Calculated properties

r2SCAN run on Pt₅Cu₅B₂ (platinum copper boride) (F4̄3m) finished: formation enthalpy = -0.21 eV atom⁻¹
r2SCAN run on YRuRhGe2 (I-4m2) finished: formation enthalpy = -0.85 eV atom⁻¹
r2SCAN run on Mg₁₁Pd₄In₉ intermetallic (Cmmm) finished: formation enthalpy = -0.35 eV atom⁻¹
r2SCAN+rVV10 run on NdAl₃Br₁₂ (neodymium aluminum bromide) (P3₁21) finished: formation enthalpy = -1.47 eV atom⁻¹
r2SCAN+rVV10 run on Na₂USe₄ (sodium uranium selenide) (Cmmm) finished: formation enthalpy = -1.18 eV atom⁻¹
r2SCAN run on 9R-ZnS finished: formation enthalpy = -0.98 eV atom⁻¹; vs experimental value: ZnS (sphalerite, F-43m): formation enthalpy = -206 kJ/mol (298 K)
r2SCAN run on CrCo₂Rh intermetallic (I4̄m2) finished: formation enthalpy = 0.05 eV atom⁻¹
r2SCAN+U run on Cu₃MnO₆ (copper manganese oxide) (Cmmm) finished: formation enthalpy = -1.00 eV atom⁻¹
r2SCAN run on Ga₆Al₇ intermetallic (C2/m) finished: formation enthalpy = 0.14 eV atom⁻¹
r2SCAN run on Fe₂Ni₉Au intermetallic (P4/mmm) finished: formation enthalpy = -0.05 eV atom⁻¹
r2SCAN+rVV10 run on CoVTe₂ (cobalt vanadium telluride) (P2₁/c) finished: formation enthalpy = -0.31 eV atom⁻¹
r2SCAN+U run on Na₂AgPuBr₆ (sodium silver plutonium bromide) (P2₁/c) finished: formation enthalpy = -1.59 eV atom⁻¹
r2SCAN run on NdPd₂Ge₂ (neodymium palladium germanide) (I4/mmm) finished: formation enthalpy = -0.87 eV atom⁻¹
r2SCAN run on Sc3Rh4Al (R-3m) finished: formation enthalpy = -1.10 eV atom⁻¹
r2SCAN run on LaPa3N6 (P21/m) finished: formation enthalpy = -1.88 eV atom⁻¹
r2SCAN run on Na₃CoH₆ (sodium cobalt hydride) (Pnma) finished: formation enthalpy = -0.31 eV atom⁻¹
r2SCAN+rVV10 run on Ba₈Rh₃Pt intermetallic (R3̄m) finished: formation enthalpy = -0.29 eV atom⁻¹
r2SCAN run on YMgAl3 (Cmcm) finished: formation enthalpy = -0.29 eV atom⁻¹
r2SCAN run on As1 Na3 O3 S1 (R3c) finished: formation enthalpy = -1.64 eV atom⁻¹
r2SCAN run on Eu3PaO6 (R-3) finished: formation enthalpy = -3.54 eV atom⁻¹
r2SCAN run on Ca₂Al₃Sn intermetallic (R3̄m) finished: formation enthalpy = -0.40 eV atom⁻¹
r2SCAN run on Zr₆IrAl₂ intermetallic (P6̄2m) finished: formation enthalpy = -0.51 eV atom⁻¹
r2SCAN run on NaEuGa₄ intermetallic (P6̄m2) finished: formation enthalpy = -0.43 eV atom⁻¹
r2SCAN+rVV10 run on Ba2SbAs2 (P4/mbm) finished: formation enthalpy = -1.03 eV atom⁻¹
r2SCAN run on WFeRu₂ intermetallic (P4/mmm) finished: formation enthalpy = 0.07 eV atom⁻¹
r2SCAN run on K₇Ag₃O₈ (potassium silver oxide) (P1) finished: formation enthalpy = -1.01 eV atom⁻¹
r2SCAN+U run on Mn1 O8 P2 Pb1 (C2/m) finished: formation enthalpy = -2.21 eV atom⁻¹
r2SCAN+rVV10 run on C₅H₉N₂O₈Tb (C222₁) finished: formation enthalpy = -1.09 eV atom⁻¹
r2SCAN run on HfZrAu₂Ga₂ intermetallic (P6̄m2) finished: formation enthalpy = -0.62 eV atom⁻¹
r2SCAN run on V₂RhC (vanadium rhodium carbide) (R3̄m) finished: formation enthalpy = -0.54 eV atom⁻¹
r2SCAN run on Yb₂Zn₃Ge₃ (ytterbium zinc germanide) (C2/m) finished: formation enthalpy = -0.54 eV atom⁻¹
r2SCAN run on Sr₅Al₂Si₇ (strontium aluminum silicide) (C2/m) finished: formation enthalpy = -0.44 eV atom⁻¹